Crystal  Theory  Remark  Result  measured
Ge (100) (Fd-3m)/BaTiO3 (100) (P4mm) heterojunction  r2SCAN+rVV10 with HSE06 band edges  -  valence-band offset (Ge minus BaTiO3) 3.16 eV; conduction-band offset (Ge minus BaTiO3) 0.54 eV  the interface of Ge with BaTiO3: conduction band offset 0.1 eV (in size, approximate; epitaxial a-axis film on Ge with half-monolayer Sr template)
Cs2Se3 (010) (Cmc2_1)/Sb2S3 (100) (Pnma) heterojunction  r2SCAN+rVV10 with HSE06 band edges  -  valence-band offset (Cs2Se3 minus Sb2S3) 0.84 eV; conduction-band offset (Cs2Se3 minus Sb2S3) 0.69 eV  -
I-42d CaGeN2(001) on P-43m Cu3VS4(100)  r2SCAN+rVV10 with HSE06 band edges  -  valence-band offset (CaGeN2 minus Cu3VS4) 0.06 eV; conduction-band offset (CaGeN2 minus Cu3VS4) 2.06 eV  -
HfO2 (100) (P4_2/nmc)/BP (110) (F-43m) heterojunction  r2SCAN+rVV10 with HSE06 band edges  -  valence-band offset (HfO2 minus BP) -2.58 eV; conduction-band offset (HfO2 minus BP) 1.77 eV  -
Fm-3m MgO(100) on Fm-3m HfO2(111)  r2SCAN+rVV10 with HSE06 band edges  -  valence-band offset (MgO minus HfO2) 0.32 eV; conduction-band offset (MgO minus HfO2) 1.58 eV  -
RbI (100) (Fm-3m)/BN (0001) (P6_3/mmc) heterojunction  r2SCAN+rVV10 with HSE06 band edges  -  valence-band offset (RbI minus BN) 0.97 eV; conduction-band offset (RbI minus BN) 0.06 eV  -
BaZrO3 (100) (Pm-3m)/MoTe2 (0001) (P6_3/mmc) heterojunction  r2SCAN+rVV10 with HSE06 band edges  -  valence-band offset (BaZrO3 minus MoTe2) -1.41 eV; conduction-band offset (BaZrO3 minus MoTe2) 2.06 eV  -
AgInS2 (110) (I-42d)/Ge (110) (Fd-3m) heterojunction  r2SCAN+rVV10  not checked against measurements  valence-band offset (AgInS2 minus Ge) -1.12 eV; conduction-band offset (AgInS2 minus Ge) -0.70 eV  -
R-3m LaCuO2(01-12) on Pnma SrZrO3(010)  r2SCAN+rVV10 with HSE06 band edges  -  valence-band offset (LaCuO2 minus SrZrO3) 1.13 eV; conduction-band offset (LaCuO2 minus SrZrO3) -0.36 eV  -
CdSe (100) (F-43m)/Ga2Te5 (121) (I4/m) heterojunction  r2SCAN+rVV10 with HSE06 band edges  -  valence-band offset (CdSe minus Ga2Te5) -0.06 eV; conduction-band offset (CdSe minus Ga2Te5) -0.17 eV  -
BeTe (110) (F-43m)/MgSiAs2 (110) (I-42d) heterojunction  r2SCAN+rVV10 with dielectric-dependent hybrid r2SCAN band edges  this method missed its lab check  valence-band offset (BeTe minus MgSiAs2) 0.19 eV; conduction-band offset (BeTe minus MgSiAs2) 0.94 eV  -
P-4m2 Ga2AsP(112) [zincblende (110)] on Fd-3m Si(110), fit 2  HSE  not checked against measurements  valence-band offset (Ga2AsP minus Si) -0.07 eV; conduction-band offset (Ga2AsP minus Si) 0.56 eV  -
R3m BaTiO3(11-20) on Cmcm AgCuS(010)  r2SCAN+rVV10 with HSE06 band edges  -  valence-band offset (BaTiO3 minus AgCuS) -2.32 eV; conduction-band offset (BaTiO3 minus AgCuS) 0.22 eV  -
MgGeP2 (110) (I-42d)/CuAlSe2 (110) (I-42d) heterojunction, coincidence cell 3  HSE  this method missed its lab check  valence-band offset (MgGeP2 minus CuAlSe2) -0.21 eV; conduction-band offset (MgGeP2 minus CuAlSe2) -0.44 eV  -
HfO2 (101) (P4_2/nmc)/HgCdO2 (100) (C2/m) heterojunction  r2SCAN+rVV10 with HSE06 band edges  -  valence-band offset (HfO2 minus HgCdO2) -1.21 eV; conduction-band offset (HfO2 minus HgCdO2) 3.24 eV  -
AlAs (110) (F-43m)/Ca3PN (110) (Pm-3m) heterojunction  r2SCAN+rVV10 with HSE06 band edges  -  valence-band offset (AlAs minus Ca3PN) -1.49 eV; conduction-band offset (AlAs minus Ca3PN) -1.13 eV  -
R-3 MgTiO3(01-12) on Pnma NaMgF3(010)  r2SCAN+rVV10 with HSE06 band edges  -  valence-band offset (MgTiO3 minus NaMgF3) 2.03 eV; conduction-band offset (MgTiO3 minus NaMgF3) -2.32 eV  -
P42/mnm NiF2(100) on P-3m1 HfS2(0001)  r2SCAN+rVV10 with HSE06 band edges  -  valence-band offset (NiF2 minus HfS2) -2.04 eV; conduction-band offset (NiF2 minus HfS2) 2.10 eV  -
ZnSnP2 (100) (I-42d)/AlAs (100) (F-43m) heterojunction, coincidence cell 2  r2SCAN+rVV10 with HSE06 band edges  not checked against measurements  valence-band offset (ZnSnP2 minus AlAs) 0.23 eV; conduction-band offset (ZnSnP2 minus AlAs) -0.04 eV  -
MoSe2 (0001) (P6_3/mmc)/MgAl2C2 (0001) (P-3m1) heterojunction  r2SCAN+rVV10 with HSE06 band edges  -  valence-band offset (MoSe2 minus MgAl2C2) -0.75 eV; conduction-band offset (MoSe2 minus MgAl2C2) -1.88 eV  -
Bi2Se3 (0001) (R-3m)/Ag5SbS4 (110) (Cmc2_1) heterojunction  r2SCAN+rVV10 with HSE06 band edges  -  valence-band offset (Bi2Se3 minus Ag5SbS4) 0.20 eV  -
BeSiN2 (010) (Pna2_1)/KLaTe2 (10-14) (R-3m) heterojunction  r2SCAN+rVV10 with HSE06 band edges  -  valence-band offset (BeSiN2 minus KLaTe2) -1.60 eV; conduction-band offset (BeSiN2 minus KLaTe2) 2.94 eV  -
F-43m DyNiSb(100) on P4/nmm LaOF(001)  r2SCAN+rVV10 with HSE06 band edges  4f levels left out  valence-band offset (DyNiSb minus LaOF) 4.01 eV; conduction-band offset (DyNiSb minus LaOF) -1.95 eV  -
AlInAs2 (100) (P-4m2) [zincblende (110)]/AgCoO2 (10-10) (P6_3/mmc) heterojunction  r2SCAN+rVV10 with HSE06 band edges  -  valence-band offset (AlInAs2 minus AgCoO2) 1.27 eV; conduction-band offset (AlInAs2 minus AgCoO2) -0.13 eV  -